Calculated properties

CaCoSi(001) surface (P4/nmm), sites: 1 | RPA, on RPBE's structures (remark: relaxed again to a c axis 16% longer than its try's) | ΔE_H* (RPA): -0.13 eV | ΔE_N* (RPA): -1.19 eV | hydrogen adsorption energy minus nitrogen adsorption energy within the random-phase approximation (RPA): 1.06 eV
RhPt₂Cu(0001) surface (R3̄m), sites: 1 | RPA, on RPBE's structures | ΔE_H* (RPA): -0.29 eV | ΔE_ads of OOH at the RPA level: 4.31 eV | atomic hydrogen adsorption energy minus OOH adsorption energy within the random-phase approximation (RPA): -4.60 eV
Pt2ZnAl (P4/mmm), (111) surface, sites: 2 | RPA, on RPBE's structures | ΔE_H* (RPA): -0.19 eV | ΔE_ads of CO at the RPA level: -0.69 eV | atomic hydrogen adsorption energy minus CO adsorption energy within the random-phase approximation (RPA): 0.50 eV
Li₂CuAs(0001) surface (P6₃/mmc), sites: 1 | RPA, on RPBE's structures | ΔE_H* (RPA): 0.24 eV
Li₂Pd₂Be(001) surface (Immm) | RPA, on RPBE's structures | ΔE_H* (RPA): 0.06 eV | ΔE_ads of CO at the RPA level: -0.28 eV | atomic hydrogen adsorption energy minus CO adsorption energy within the random-phase approximation (RPA): 0.34 eV
rock-salt ZrN (Fm-3m), (100) surface, sites: 1 | RPA, on RPBE's structures | ΔE_H* (RPA): -0.08 eV
RhPtSi2 (P21/m), (011) surface, sites: 2 | RPA, on RPBE's structures | ΔE_H* (RPA): -0.68 eV | ΔE_ads of CO at the RPA level: -0.62 eV | atomic hydrogen adsorption energy minus CO adsorption energy within the random-phase approximation (RPA): -0.06 eV
Rb₃VSe₄(110) surface (I4̄3m), sites: 1 | the study of adsorption in the RPA (on RPBE's orbitals and r2SCAN's structures) | ΔE_H* (RPA): 0.64 eV